Computed values

DFT-r2SCAN predicts that TaTi3Ge2C2 (P3m1, No. 156) (remark: metallic, and in good metals electrons carry most of the heat) has a B/G ratio of 1.69, a longitudinal sound velocity of 6.52 km s⁻¹, a S-wave velocity VS of 3.75 km s⁻¹, a Debye-averaged speed of sound of 4.16 km s⁻¹, a Debye temperature θD of 520 K and a minimum lattice thermal conductivity κ_min of 1.4 W/mK.
r2SCAN+U predicts that Fe3TiSn2P6O24 (R3, No. 146) has a B/G ratio of 1.39, a longitudinal sound velocity of 5.78 km s⁻¹, a S-wave velocity VS of 3.50 km s⁻¹, a Debye-averaged speed of sound of 3.87 km s⁻¹, a Debye temperature θD of 492 K and a minimum lattice thermal conductivity κ_min of 1.3 W/mK.
DFT-r2SCAN gives AlGa4Pd3Ca2 (P-4m2, No. 115) (remark: metallic, and in good metals electrons carry most of the heat) a B/G ratio of 3.47, a longitudinal sound velocity of 4.42 km s⁻¹, a S-wave velocity VS of 2.02 km s⁻¹, a Debye-averaged speed of sound of 2.27 km s⁻¹, a Debye temperature θD of 254 K and a minimum lattice thermal conductivity κ_min of 0.66 W/mK.
DFT-r2SCAN predicts that SnGa5Mg6 (Immm, No. 71) (remark: metallic, and in good metals electrons carry most of the heat) has a B/G ratio of 2.29, a longitudinal sound velocity of 4.38 km s⁻¹, a S-wave velocity VS of 2.30 km s⁻¹, a Debye-averaged speed of sound of 2.57 km s⁻¹, a Debye temperature θD of 286 K and a minimum lattice thermal conductivity κ_min of 0.69 W/mK.